formula & case & functional & outward z-displacement of C at time 35.94 fs [Å] & outward z-displacement of C at time 44.63 fs [Å] \\
\hline
unsupported monolayer graphene & recoil ejection of C from the surface, one trajectory, outermost C atom holding 3 C-C bonds to the surface given 22.07 eV at 25° from the outward surface normal, random unshadowed azimuth, cell area 3.91 nm², T = 0 K & r²SCAN molecular dynamics & 3.52 & 4.02 \\